PBE run on In2GaAlO6 (space group P-6m2) (remark: doubtful) finished: harmonic average of the effective mass of holes over crystal directions = 1.914 m_e
PET-OMAD-S (machine-learned potential) run on Ti4InAlC2 (space group P-6m2) finished: softest optical mode frequency at q = 0 (negative if unstable) = 75.37 cm-1
LDA run on Ti2CN (space group Cmmm), +4.5% shear strain between [100] and [010] finished: D(E) averaged from about 0.4 eV below to about 0.4 eV above EF = 0.311 states/eV per atom
PET-OMAD-S+D3(BJ) (machine-learned potential) run on InGaSe2 (space group P-3m1), +1.2% biaxial strain in the (0001) plane finished: cell volume per atom = 25.6 Å³ per atom
revPBE+D3(BJ) run on LiSbSeTe, nanosheet finished: ionization potential = 3.82 eV
PBE run on Au2NiAg (space group F-43m), at 10 gigapascals (remark: doubtful) finished: D(E) averaged from about 0.2 eV below to about 0.2 eV above EF = 0.475 states/eV per atom
revPBE run on hexagonal-diamond Ge (space group P63/mmc), +3.6% shear strain between [11-20] and [0001] finished: calculated electronic band gap = 0.00 eV
HSE06@PBE run on CsKCdSe2 (space group P-4m2), keeping the CsKMgSe2 lattice finished: calculated smallest valence-to-conduction band gap at the same k-point = 2.235 eV
revPBE+D3(BJ) run on GaPSe4 (space group I-4), (001) plane strained biaxially by -1.2% (remark: doubtful: it relaxed to a cell whose proportions differ from the given one's by over 8%) finished: average electron effective mass = 0.63 m_e
r2SCAN run on WMn (space group Cmmm) finished: calculated electronic band gap = 0.00 eV
PBEsol run on Sc7AlN8 (space group C2/m), +0.5% uniaxial strain along [010] finished: energy relative to the unstrained structure = 0.345 meV atom⁻¹, σ_uniaxial (tensile > 0) = 1.992 GPa
LDA run on Cs2Sn2Br3I3 (space group Pmmm), (001) plane strained biaxially by -1.5% finished: cell volume per atom = 40.0 Å³ per atom